Simulation summary

Calculations on Ga₄GeSb₂Se (100) (space group I4̄, no. 82) with r2SCAN meta-GGA yield a specific surface energy of 0.7 J m⁻².
Calculations on Cu₂Ga₂Te₃S (space group C2, no. 5) with r2SCAN, on the structure from HSEsol, of the electrons alone, at long wavelengths yield a n (r²SCAN) of 3.218 and a birefringence calculated with r²SCAN of 0.045.
Calculations on Ti₃SiO (space group Cmcm, no. 63) with r2SCAN meta-GGA yield a λ⟨ω²⟩ (r2SCAN, with any SOC correction) of 327 meV² and an Allen-Dynes logarithmic average frequency ω_ln (r2SCAN, any SOC correction included) of 29.6 meV.
Calculations on Mg₂Cd₂TeSe₃ (space group C2, no. 5) with r2SCAN+rVV10 yield a volumetric mass density of 4.61 g/cm3, a formation energy with respect to competing phases of 49 meV/atom and an E_coh of 3.11 eV/atom.
With r2SCANh, we obtain for Ba2HfO4 (space group I4/mmm) an ε_s of 28.
With r2SCAN meta-GGA, we obtain for Ca₃InN₃ (space group P6₃/m, no. 176) a shear modulus G of 52 GPa and a Young's modulus E of 129 GPa.
Calculations on Mn3Pd20P6 (space group Fm-3m) with r2SCAN, with independent particles yield an imaginary refractive index k of the film at 193 nm of 1.43 and a film refractive index at 193 nm of 1.51.
Calculations on Ti2O(PO4)2 (space group C2/m) with r2SCAN meta-GGA yield a formation energy with respect to competing phases of -3 meV/atom.